Relaxed structures from a DFT study of an O vacancy near the interface of SiO2 on Si0.5Ge0.5(001) strained to Si

They can include metastable forms and reference structures, such as a clean host or a free molecule. Learned potentials proposed many of the starting structures, and made any amorphous part.

A reaction's end (FGe44H7O68Si89), relaxed in r2SCAN:
209
Lattice="10.8886 0 0 0 10.8886 0 0.5626 0.159 30.5215" pbc="T T T"
O 2.834 8.125 0.108
O 8.343 2.633 0.238
Si 4.395 4.105 0.587
Si 1.658 7.051 0.555
Si 3.909 9.284 0.602
Si 1.304 1.216 0.686
Si 7.259 1.493 0.742
Si 9.119 9.077 0.745
Si 9.405 3.761 0.813
Si 7.483 7.321 0.756
Si 2.787 5.359 1.828
Ge 5.598 8.204 1.93
Ge 5.702 2.763 2.029
Si 8.287 5.466 1.996
Ge 0.123 8.199 1.953
Si 2.792 10.847 1.986
Ge 0.085 2.619 2.142
Si 8.262 10.793 2.116
Ge 4.199 1.357 3.348
Ge 4.184 6.731 3.286
Si 1.521 4.058 3.372
Ge 9.697 6.763 3.423
Si 1.475 9.524 3.419
Ge 9.61 1.248 3.542
Si 6.997 4.125 3.465
Si 6.859 9.524 3.479
Si 2.864 8.148 4.733
Si 2.873 2.741 4.778
Si 8.31 2.741 4.849
Ge 0.165 5.371 4.843
Ge 5.537 5.408 4.823
Si 8.292 8.167 4.791
Ge 0.133 10.79 4.918
Ge 5.518 10.875 4.867
Ge 1.539 1.359 6.222
Ge 6.954 1.372 6.246
Si 4.181 4.06 6.234
Ge 1.56 6.794 6.212
Ge 6.962 6.797 6.22
Si 4.144 9.484 6.216
Si 9.656 4.044 6.255
Si 9.601 9.466 6.268
Si 2.863 5.403 7.645
Si 8.296 5.387 7.622
Ge 0.144 8.153 7.642
Ge 5.57 8.192 7.636
Si 2.832 10.833 7.628
Si 8.284 10.847 7.647
Ge 0.154 2.724 7.668
Ge 5.58 2.756 7.659
Ge 4.178 1.338 9.019
Ge 9.646 6.749 9.036
Ge 9.63 1.331 9.073
Si 1.543 4.064 9.061
Si 6.982 4.077 9.069
Ge 4.201 6.789 9.068
Si 1.506 9.511 9.056
Si 6.944 9.53 9.058
Si 8.3 8.155 10.402
Si 2.889 2.729 10.454
Si 8.307 2.741 10.487
Ge 5.605 5.404 10.487
Ge 11.035 5.371 10.464
Si 2.856 8.196 10.464
Ge 11.023 10.829 10.491
Ge 5.552 10.878 10.458
Si 9.593 9.466 11.831
Ge 1.566 1.345 11.868
Ge 6.915 1.388 11.893
Si 4.224 4.052 11.883
Si 9.668 4.057 11.9
Ge 1.545 6.768 11.863
Ge 7.011 6.806 11.885
Si 4.173 9.56 11.874
Ge 10.962 8.108 13.226
Ge 5.598 8.243 13.224
Si 8.219 10.789 13.197
Ge 11.084 2.723 13.283
Si 2.923 5.402 13.274
Si 8.35 5.411 13.306
Si 2.873 10.881 13.344
Ge 5.565 2.78 13.399
Ge 9.614 1.236 14.51
Ge 4.291 6.837 14.649
Si 1.463 9.435 14.573
Si 1.611 4.069 14.681
Si 6.918 9.533 14.716
Si 7.029 4.142 14.762
Ge 9.652 6.775 14.788
Ge 4.181 1.381 14.863
Si 10.947 10.724 15.88
Si 8.388 2.648 15.972
Si 2.804 8.145 15.975
Ge 11.141 5.376 16.117
Si 8.284 8.234 16.124
Ge 5.854 5.713 16.162
Ge 5.619 10.874 16.24
Si 3.047 2.997 16.258
O 1.092 0.905 16.572
Si 10.08 3.604 17.267
Si 4.271 4.606 17.401
Si 1.846 6.567 17.421
Si 3.972 9.547 17.396
Si 9.459 9.764 17.401
Si 7.337 1.181 17.458
Si 0.815 2.001 17.736
O 2.308 2.656 17.741
O 3.098 5.637 17.944
Ge 7.007 7.169 17.858
O 8.43 10.938 17.953
H 3.056 10.487 18.106
H 9.621 4.013 18.607
O 5.081 4.018 18.69
O 1.139 7.206 18.741
O 10.028 8.969 18.721
O 6.882 2.068 18.757
Si 5.365 8.52 18.925
O 0.351 1.174 19.05
Si 6.388 3.449 19.45
Si 10.697 7.708 19.5
O 7.6 4.531 19.572
O 9.652 6.461 19.618
O 5.889 9.899 19.686
Si 8.072 6.077 19.837
O 4.923 7.526 20.178
Si 10.995 1.328 20.641
O 5.904 3.115 20.937
O 0.768 2.737 21.034
O 11.176 8.245 20.951
O 9.419 1.341 21.051
Si 5.681 10.521 21.157
O 4.618 0.832 21.291
O 0.777 10.903 21.337
O 7.834 6.38 21.44
O 3.314 3.06 21.55
O 7.087 0.203 21.656
Si 4.744 2.383 21.773
O 1.685 5.109 21.782
Si 4.724 7.714 21.775
Si 10.975 9.542 21.9
Si 1.819 3.487 21.995
O 9.379 9.81 22
Si 8.626 0.351 22.074
O 3.182 7.385 22.114
O 5.135 9.283 22.114
O 5.677 6.822 22.728
Si 2.374 6.159 22.805
Si 7.18 6.186 22.949
H 6.34 9.134 23.148
O 5.248 2.519 23.306
O 7.024 4.58 23.255
O 0.707 9.23 23.355
O 1.424 3.001 23.483
F 7.206 9.037 23.534
O 8.681 0.942 23.566
O 3.46 5.253 23.6
O 1.313 6.732 23.866
Si 6.223 3.497 24.166
H 1.863 3.362 24.26
O 9.82 7.624 24.433
Si 0.489 8.015 24.404
Si 8.081 1.184 25.039
O 7.206 2.55 25.024
Si 8.398 7.065 24.966
Si 3.89 5.108 25.141
O 5.304 4.346 25.194
O 7.178 10.807 25.514
O 2.705 4.209 25.797
O 4.008 6.575 25.784
O 8.695 5.732 25.895
O 1.018 8.447 25.862
O 9.352 1.404 26.014
O 7.833 8.219 26.017
H 2.587 10.422 26.104
O 5.359 8.843 26.223
Si 6.859 9.475 26.393
O 0.763 2.66 26.682
Si 4.468 7.657 26.898
Si 1.957 9.33 26.855
Si 10.149 2.223 27.148
Si 2.05 3.534 27.116
Si 8.958 5.183 27.399
O 9.33 3.596 27.455
O 3.122 8.358 27.474
O 3.173 2.588 27.789
O 5.34 4.116 27.893
O 6.931 10.042 27.931
O 5.322 6.815 28.005
O 1.035 9.96 28.026
O 1.655 4.726 28.124
O 10.209 6.006 28.071
O 5.431 1.398 28.213
O 7.599 5.422 28.247
O 10.318 1.195 28.398
Si 4.623 2.777 28.481
Si 6.017 5.447 28.553
Si 6.182 0.158 28.966
Si 0.56 5.519 29.01
Si 10.986 10.759 29.071
O 9.884 9.737 29.692
O 1.362 6.716 29.753
H 7.756 7.242 29.846
O 5.085 10.178 29.792
O 7.256 0.847 29.958
O 4.464 3.081 30.068
O 10.829 4.485 30.075
H 2.449 2.269 30.208
O 5.768 5.354 30.163
O 0.949 0.307 30.37

A reaction's end (FGe44H7O68Si89), relaxed in r2SCAN:
209
Lattice="10.8886 0 0 0 10.8886 0 0.5626 0.159 30.5215" pbc="T T T"
O 2.831 8.118 0.095
O 8.337 2.631 0.243
Si 1.652 7.045 0.547
Si 4.381 4.095 0.601
Si 3.913 9.272 0.586
Si 1.29 1.206 0.681
Si 7.251 1.494 0.749
Si 9.109 9.067 0.748
Si 9.4 3.757 0.819
Si 7.477 7.309 0.76
Si 2.779 5.359 1.832
Ge 0.119 8.192 1.948
Ge 5.593 8.197 1.93
Ge 5.694 2.757 2.037
Si 8.284 5.46 2.002
Si 2.794 10.841 1.968
Ge 0.084 2.615 2.142
Si 8.256 10.787 2.115
Ge 4.194 1.347 3.348
Ge 4.18 6.728 3.289
Si 1.517 4.054 3.375
Ge 9.696 6.758 3.424
Si 1.477 9.52 3.409
Ge 9.607 1.243 3.54
Si 6.993 4.121 3.469
Si 6.855 9.52 3.479
Si 2.863 8.147 4.733
Si 2.871 2.736 4.778
Ge 0.163 5.368 4.845
Ge 5.536 5.406 4.825
Si 8.292 8.164 4.791
Si 8.309 2.737 4.85
Ge 0.136 10.785 4.912
Ge 5.515 10.87 4.869
Ge 1.538 1.355 6.221
Ge 6.954 1.368 6.247
Si 4.181 4.056 6.234
Ge 1.56 6.791 6.213
Ge 6.962 6.795 6.221
Si 4.143 9.48 6.219
Si 9.656 4.04 6.256
Si 9.604 9.463 6.265
Si 2.865 5.401 7.645
Si 8.297 5.385 7.623
Ge 0.145 8.151 7.642
Ge 5.573 8.19 7.638
Si 2.834 10.831 7.63
Si 8.287 10.844 7.646
Ge 0.156 2.721 7.669
Ge 5.581 2.754 7.659
Ge 4.18 1.336 9.02
Ge 9.649 6.747 9.037
Ge 9.633 1.328 9.074
Si 1.546 4.061 9.061
Si 6.984 4.075 9.069
Ge 4.204 6.785 9.069
Si 1.508 9.508 9.056
Si 6.949 9.528 9.059
Si 8.305 8.155 10.405
Si 2.893 2.729 10.456
Si 8.311 2.739 10.487
Ge 5.61 5.403 10.489
Ge 11.04 5.37 10.465
Si 2.861 8.194 10.464
Ge 11.027 10.828 10.492
Ge 5.557 10.878 10.458
Si 9.6 9.465 11.835
Ge 1.572 1.343 11.87
Ge 6.92 1.387 11.894
Si 4.231 4.051 11.886
Si 9.673 4.056 11.899
Ge 1.551 6.767 11.863
Ge 7.016 6.806 11.888
Si 4.18 9.559 11.874
Ge 10.974 8.109 13.23
Ge 5.604 8.244 13.227
Si 8.224 10.788 13.199
Ge 11.089 2.722 13.281
Si 2.932 5.405 13.275
Si 8.357 5.41 13.307
Si 2.882 10.88 13.345
Ge 5.573 2.779 13.402
Ge 9.619 1.238 14.51
Si 1.478 9.433 14.579
Si 1.62 4.068 14.676
Ge 4.299 6.841 14.653
Si 6.925 9.533 14.721
Si 7.037 4.143 14.765
Ge 9.66 6.776 14.787
Ge 4.192 1.376 14.866
Si 10.957 10.725 15.875
Si 8.396 2.65 15.976
Si 2.824 8.153 15.991
Ge 11.153 5.378 16.11
Si 8.293 8.234 16.125
Ge 5.865 5.719 16.162
Si 3.057 2.996 16.252
Ge 5.628 10.872 16.251
O 1.101 0.911 16.561
Si 10.092 3.61 17.263
Si 4.283 4.604 17.394
Si 1.859 6.564 17.419
Si 3.993 9.548 17.427
Si 9.472 9.765 17.397
Si 7.348 1.181 17.466
Si 0.825 2.005 17.727
O 2.319 2.657 17.735
O 3.107 5.63 17.941
Ge 7.015 7.174 17.86
O 8.446 10.939 17.952
H 3.067 10.495 18.114
H 9.642 4.021 18.606
O 5.097 4.007 18.674
O 1.144 7.191 18.74
O 10.046 8.967 18.712
O 6.901 2.067 18.767
O 0.357 1.173 19.038
Si 5.395 8.526 18.962
Si 6.405 3.455 19.444
Si 10.71 7.709 19.499
O 7.62 4.534 19.553
O 9.657 6.472 19.639
O 5.958 9.893 19.709
Si 8.076 6.081 19.84
O 4.965 7.518 20.201
Si 10.999 1.347 20.626
O 5.918 3.155 20.938
O 11.205 8.26 20.94
O 9.418 1.375 21.032
O 0.769 2.76 21.006
O 4.633 0.865 21.223
Si 5.672 10.517 21.179
O 0.782 10.931 21.338
O 7.823 6.36 21.445
O 3.317 3.087 21.512
O 7.069 0.238 21.697
Si 4.743 2.398 21.734
O 1.677 5.121 21.786
Si 4.728 7.762 21.798
Si 10.979 9.56 21.877
O 9.381 9.828 21.919
Si 8.626 0.364 22.032
Si 1.823 3.499 21.972
O 3.185 7.381 22.109
O 5.008 9.337 22.078
Si 2.377 6.17 22.803
O 5.673 6.853 22.752
Si 7.155 6.187 22.948
O 5.22 2.514 23.281
O 6.997 4.58 23.277
F 7.349 9.022 23.442
O 0.666 9.247 23.351
O 1.437 2.985 23.454
O 8.722 0.908 23.555
O 3.451 5.256 23.61
O 1.311 6.749 23.862
H 7.228 9.752 24.041
H 1.877 3.341 24.232
Si 6.189 3.478 24.153
Si 0.478 8.025 24.396
O 9.813 7.617 24.453
Si 8.078 1.159 25.003
O 7.168 2.492 24.994
Si 8.386 7.044 24.951
Si 3.871 5.087 25.148
O 5.273 4.299 25.206
O 7.179 10.686 25.36
O 2.672 4.191 25.789
O 4.006 6.543 25.817
O 8.679 5.716 25.891
O 1.007 8.467 25.852
O 9.287 1.358 26.05
O 7.799 8.191 26.017
H 2.599 10.42 26.132
O 5.333 8.836 26.277
Si 6.838 9.441 26.412
O 0.726 2.637 26.672
Si 4.438 7.634 26.929
Si 1.943 9.329 26.86
Si 2.013 3.518 27.104
Si 10.114 2.204 27.155
O 9.299 3.58 27.448
Si 8.935 5.172 27.396
O 3.087 8.334 27.486
O 3.138 2.582 27.791
O 5.301 4.12 27.903
O 6.958 10.128 27.881
O 5.3 6.815 28.044
O 1.017 9.96 28.029
O 1.619 4.713 28.107
O 10.181 5.995 28.075
O 5.398 1.407 28.221
O 7.574 5.411 28.24
O 10.295 1.186 28.409
Si 4.583 2.782 28.49
Si 5.997 5.439 28.569
Si 6.173 0.179 28.962
Si 0.54 5.511 29.006
Si 10.966 10.749 29.079
O 1.355 6.704 29.744
O 9.864 9.722 29.69
H 7.751 7.23 29.849
O 5.107 10.142 29.763
O 7.241 0.862 29.957
O 4.429 3.082 30.078
O 10.817 4.479 30.076
H 2.416 2.249 30.183
O 5.769 5.335 30.179
O 0.921 0.292 30.384

A reaction's end (FGe44H7O68Si89), relaxed in r2SCAN:
209
Lattice="10.8886 0 0 0 10.8886 0 0.5626 0.159 30.5215" pbc="T T T"
O 2.841 8.125 0.096
O 8.342 2.635 0.227
Si 1.661 7.054 0.546
Si 4.388 4.114 0.594
Si 3.925 9.282 0.578
Si 1.306 1.208 0.672
Si 7.255 1.494 0.724
Si 9.118 9.08 0.744
Si 9.405 3.76 0.807
Si 7.487 7.319 0.755
Si 2.782 5.365 1.831
Ge 0.127 8.203 1.946
Ge 5.6 8.202 1.925
Ge 5.704 2.765 2.021
Si 8.292 5.466 1.994
Si 2.805 10.848 1.966
Ge 0.083 2.609 2.131
Si 8.255 10.796 2.109
Ge 4.203 1.359 3.341
Ge 4.185 6.734 3.286
Si 1.517 4.053 3.366
Ge 9.702 6.765 3.419
Si 1.485 9.528 3.408
Ge 9.606 1.248 3.538
Si 7 4.125 3.462
Si 6.859 9.525 3.475
Si 2.868 8.153 4.732
Si 2.875 2.741 4.773
Si 8.313 2.743 4.849
Ge 0.167 5.371 4.84
Ge 5.54 5.409 4.82
Si 8.296 8.169 4.787
Ge 0.138 10.791 4.909
Ge 5.52 10.877 4.865
Ge 1.541 1.36 6.218
Ge 6.957 1.373 6.246
Si 4.183 4.06 6.231
Ge 1.564 6.794 6.21
Ge 6.965 6.799 6.218
Si 4.147 9.487 6.217
Si 9.659 4.046 6.255
Si 9.608 9.467 6.264
Si 2.868 5.404 7.645
Si 8.299 5.39 7.622
Ge 0.148 8.154 7.641
Ge 5.576 8.194 7.637
Si 2.835 10.836 7.629
Si 8.29 10.848 7.646
Ge 0.159 2.725 7.668
Ge 5.583 2.757 7.659
Ge 4.181 1.341 9.021
Ge 9.65 6.751 9.038
Ge 9.635 1.332 9.075
Si 1.548 4.065 9.063
Si 6.985 4.08 9.07
Ge 4.206 6.79 9.07
Si 1.51 9.512 9.057
Si 6.951 9.532 9.06
Si 8.307 8.158 10.408
Si 2.894 2.733 10.459
Si 8.312 2.743 10.488
Ge 5.61 5.406 10.492
Ge 11.04 5.373 10.467
Si 2.861 8.198 10.466
Ge 11.029 10.831 10.495
Ge 5.557 10.88 10.46
Si 9.602 9.468 11.84
Ge 1.573 1.347 11.874
Ge 6.92 1.391 11.895
Si 4.23 4.056 11.891
Si 9.673 4.059 11.904
Ge 1.55 6.769 11.867
Ge 7.016 6.809 11.891
Si 4.18 9.561 11.878
Ge 10.974 8.11 13.238
Ge 5.602 8.245 13.233
Si 8.223 10.792 13.2
Ge 11.089 2.726 13.288
Si 2.929 5.408 13.281
Si 8.356 5.413 13.312
Ge 5.573 2.782 13.407
Si 2.881 10.882 13.35
Ge 9.618 1.24 14.514
Si 1.48 9.433 14.587
Si 1.617 4.073 14.687
Ge 4.294 6.843 14.662
Si 6.925 9.537 14.723
Si 7.036 4.147 14.771
Ge 9.657 6.777 14.796
Ge 4.19 1.38 14.871
Si 10.955 10.724 15.878
Si 8.396 2.652 15.98
Si 2.826 8.158 16.007
Ge 11.151 5.381 16.127
Si 8.288 8.238 16.131
Ge 5.856 5.718 16.171
Si 3.055 2.999 16.262
Ge 5.627 10.874 16.254
O 1.101 0.911 16.561
Si 10.091 3.606 17.274
Si 4.276 4.605 17.41
Si 1.856 6.571 17.436
Si 3.995 9.559 17.444
Si 9.469 9.766 17.404
Si 7.347 1.183 17.465
Si 0.824 1.999 17.732
O 2.317 2.653 17.745
Ge 6.998 7.184 17.861
O 3.102 5.633 17.958
O 8.443 10.941 17.955
H 3.066 10.51 18.119
H 9.639 4.006 18.619
O 5.085 4.007 18.695
O 10.038 8.974 18.728
O 6.893 2.065 18.766
O 1.146 7.207 18.759
O 0.361 1.155 19.039
Si 5.389 8.537 18.99
Si 6.4 3.45 19.45
O 7.611 4.533 19.548
Si 10.692 7.703 19.502
O 9.649 6.457 19.603
Si 8.066 6.082 19.812
O 5.96 9.888 19.762
O 4.942 7.527 20.225
Si 10.992 1.298 20.626
O 5.935 3.136 20.948
O 9.411 1.284 21.019
O 0.764 2.701 21.04
O 11.14 8.224 20.971
Si 5.694 10.491 21.245
O 4.672 0.848 21.297
O 0.77 10.874 21.328
O 7.793 6.41 21.4
O 3.331 3.048 21.501
O 7.098 0.136 21.805
Si 4.767 2.394 21.766
O 1.706 5.074 21.767
Si 4.729 7.752 21.826
Si 10.982 9.523 21.922
Si 1.839 3.448 21.974
Si 8.648 0.352 22.114
O 3.18 7.375 22.139
O 5.042 9.31 22.148
O 9.392 9.799 22.118
Si 2.387 6.131 22.784
O 5.692 6.865 22.778
Si 7.189 6.204 22.922
F 9.871 5.051 23.162
O 5.227 2.565 23.311
O 7.01 4.612 23.256
H 10.657 5.533 23.321
O 0.774 9.204 23.352
O 1.485 2.961 23.471
O 8.756 1.024 23.571
O 3.456 5.254 23.619
O 1.217 6.651 23.791
H 1.954 3.307 24.238
Si 6.214 3.53 24.165
Si 0.519 8 24.398
O 9.842 7.666 24.467
Si 8.405 7.077 24.93
Si 8.07 1.208 25.015
O 7.194 2.569 25.017
O 5.311 4.377 25.212
Si 3.885 5.113 25.162
O 7.143 10.792 25.359
O 2.706 4.189 25.795
O 3.963 6.579 25.815
O 1.108 8.382 25.84
O 8.668 5.78 25.907
O 7.776 8.274 25.883
O 9.287 1.38 26.066
H 2.587 10.422 26.107
O 5.32 8.861 26.214
Si 6.813 9.514 26.317
O 0.74 2.651 26.664
Si 4.455 7.668 26.911
Si 1.966 9.324 26.857
Si 2.023 3.528 27.107
Si 10.126 2.226 27.151
O 9.325 3.613 27.438
Si 8.942 5.199 27.398
O 3.127 8.377 27.518
O 3.139 2.591 27.806
O 6.931 10.116 27.839
O 5.3 4.134 27.897
O 5.332 6.833 28.002
O 0.986 9.946 27.983
O 1.621 4.735 28.093
O 10.186 6.024 28.079
O 5.404 1.417 28.214
O 7.582 5.41 28.25
O 10.321 1.212 28.411
Si 4.592 2.791 28.489
Si 6.001 5.454 28.555
Si 6.182 0.174 28.933
Si 0.546 5.527 29.003
Si 10.98 10.759 29.059
O 1.364 6.716 29.743
O 9.876 9.747 29.691
H 7.758 7.242 29.844
O 5.117 10.151 29.758
O 7.259 0.854 29.929
O 4.447 3.092 30.077
O 10.826 4.488 30.069
H 2.435 2.278 30.201
O 5.754 5.366 30.165
O 0.981 0.283 30.34

A reaction's end (FGe44H7O68Si89), relaxed in r2SCAN:
209
Lattice="10.8886 0 0 0 10.8886 0 0.5626 0.159 30.5215" pbc="T T T"
O 2.879 8.186 0.177
O 8.411 2.708 0.288
Si 1.332 1.237 0.738
Si 4.371 4.192 0.712
Si 1.711 7.12 0.65
Si 9.151 9.137 0.739
Si 3.935 9.355 0.68
Si 7.289 1.621 0.823
Si 7.516 7.375 0.76
Si 9.506 3.791 0.884
Si 2.784 5.425 1.94
Si 8.34 5.521 1.993
Ge 5.634 8.242 1.953
Ge 0.137 8.27 1.988
Ge 5.722 2.85 2.103
Si 8.278 10.846 2.119
Si 2.812 10.894 2.058
Ge 0.119 2.613 2.227
Ge 4.217 6.789 3.336
Ge 4.228 1.409 3.389
Si 1.529 4.085 3.434
Ge 9.72 6.813 3.441
Si 7.045 4.2 3.495
Si 1.487 9.57 3.469
Si 6.886 9.567 3.489
Ge 9.614 1.26 3.59
Si 2.892 2.774 4.814
Si 2.876 8.185 4.765
Si 8.306 8.204 4.8
Si 8.32 2.774 4.869
Ge 0.161 5.402 4.867
Ge 5.566 5.455 4.852
Ge 5.536 10.902 4.881
Ge 0.138 10.812 4.962
Ge 1.549 1.389 6.237
Si 4.201 4.091 6.245
Ge 1.567 6.814 6.222
Ge 6.977 6.841 6.233
Si 4.157 9.518 6.229
Ge 6.962 1.397 6.254
Si 9.661 4.071 6.271
Si 9.605 9.481 6.287
Si 2.865 5.418 7.644
Si 8.291 5.411 7.619
Ge 0.14 8.158 7.644
Ge 5.573 8.216 7.639
Si 2.835 10.853 7.63
Si 8.281 10.862 7.648
Ge 0.156 2.742 7.67
Ge 5.577 2.767 7.658
Ge 4.174 1.353 9.015
Si 6.977 4.089 9.046
Ge 9.639 6.758 9.031
Si 1.503 9.519 9.034
Ge 9.631 1.34 9.058
Si 1.544 4.073 9.054
Ge 4.201 6.802 9.051
Si 6.943 9.544 9.056
Si 2.876 2.73 10.444
Si 8.294 2.744 10.448
Ge 11.016 5.364 10.44
Si 2.841 8.195 10.43
Si 8.288 8.158 10.394
Ge 5.541 10.881 10.442
Ge 5.591 5.399 10.454
Ge 11.015 10.825 10.461
Ge 1.545 1.333 11.839
Ge 6.911 1.395 11.85
Ge 1.525 6.762 11.811
Ge 6.99 6.787 11.849
Si 9.592 9.467 11.806
Si 4.152 9.553 11.83
Si 9.648 4.04 11.862
Si 4.217 4.054 11.853
Si 8.217 10.803 13.147
Ge 11.039 2.692 13.241
Si 2.881 5.39 13.214
Ge 10.953 8.087 13.184
Ge 5.551 8.208 13.161
Si 8.319 5.378 13.259
Si 2.844 10.855 13.299
Ge 5.556 2.767 13.351
Ge 9.586 1.23 14.514
Si 1.445 9.408 14.537
Si 1.57 4.038 14.601
Ge 4.209 6.831 14.583
Si 6.895 9.512 14.59
Si 7.008 4.112 14.727
Ge 9.634 6.733 14.712
Ge 4.162 1.354 14.781
Si 10.921 10.672 15.843
Si 8.353 2.633 15.991
Ge 11.114 5.334 16.045
Ge 5.749 5.675 16.037
Si 2.773 8.138 15.974
Si 8.25 8.213 15.976
Ge 5.596 10.817 16.112
Si 3.006 2.955 16.15
O 1.098 0.784 16.584
Si 10.115 3.545 17.227
Si 4.191 4.558 17.295
Si 9.415 9.681 17.319
Si 7.28 1.066 17.365
Si 1.789 6.523 17.371
Si 3.978 9.564 17.357
Ge 6.883 7.17 17.599
Si 0.832 1.936 17.691
O 2.318 2.599 17.653
O 3.037 5.585 17.879
O 8.394 10.856 17.87
H 3.083 10.54 18.039
O 4.955 3.862 18.552
H 9.847 3.959 18.617
O 9.948 8.864 18.638
O 6.676 1.822 18.678
O 1.035 7.087 18.701
O 7.585 4.279 18.9
Si 5.366 8.533 18.885
O 0.379 1.191 19.053
Si 6.315 3.304 19.213
Si 7.927 5.848 19.261
O 9.482 6.342 19.442
Si 10.561 7.575 19.414
O 6.02 9.823 19.695
O 4.788 7.549 20.071
Si 11.003 1.216 20.643
O 7.202 5.938 20.699
O 5.981 3.171 20.783
O 10.988 8.064 20.897
O 9.413 1.221 21.018
O 4.717 0.865 21.136
O 0.805 2.56 21.19
Si 5.694 10.469 21.154
O 0.717 10.706 21.226
O 3.382 3.074 21.407
Si 4.824 2.407 21.625
Si 4.644 7.747 21.681
Si 10.898 9.376 21.844
O 7.071 10.993 21.799
O 1.679 4.982 21.931
Si 1.917 3.362 22.04
O 4.951 9.307 22.019
O 9.32 9.697 22.044
Si 8.635 0.272 22.092
O 3.137 7.307 22.075
Si 7.051 5.992 22.287
O 5.717 6.868 22.537
F 8.38 6.716 22.74
Si 2.396 6.099 22.863
O 7 4.598 23.096
O 5.292 2.547 23.172
O 0.704 9.1 23.267
O 1.751 2.797 23.543
O 8.819 0.898 23.564
O 3.57 5.302 23.645
O 1.356 6.682 23.951
Si 6.258 3.506 24.05
H 2.158 3.249 24.288
Si 0.637 8.034 24.476
H 7.455 7.314 24.706
O 7.285 2.569 24.865
O 9.998 7.726 24.851
Si 8.177 1.225 25.001
O 5.403 4.313 25.162
Si 4.027 5.147 25.179
O 7.306 10.833 25.51
Si 8.614 7.376 25.586
O 2.826 4.272 25.842
O 1.388 8.615 25.772
O 4.218 6.596 25.852
O 9.39 1.53 26.019
O 8.767 5.903 26.265
O 5.666 8.825 26.267
H 2.81 10.64 26.296
O 0.793 2.772 26.639
O 8.264 8.585 26.633
Si 7.035 9.651 26.595
Si 4.682 7.711 26.933
Si 2.19 9.455 26.898
Si 2.048 3.664 27.119
Si 10.221 2.282 27.17
O 3.364 8.475 27.487
O 9.424 3.631 27.612
Si 8.985 5.193 27.696
O 3.078 2.72 27.924
O 5.229 4.264 27.983
O 1.591 4.902 28.038
O 6.911 10.334 28.046
O 5.492 6.914 28.099
O 1.162 9.939 28.06
O 5.335 1.556 28.305
O 10.448 1.196 28.358
O 7.595 5.278 28.503
O 10.14 6.061 28.456
Si 4.531 2.923 28.589
Si 6.016 5.504 28.697
Si 6.112 0.365 29.087
Si 0.627 5.558 29.149
Si 11.09 10.766 29.068
O 9.956 9.773 29.684
O 1.463 6.75 29.841
H 7.758 7.315 29.854
O 5.062 10.319 29.89
O 7.193 1.061 30.047
O 4.413 3.2 30.18
O 11.078 4.424 30.207
H 2.463 2.317 30.284
O 5.708 5.465 30.293
O 1.016 0.323 30.388
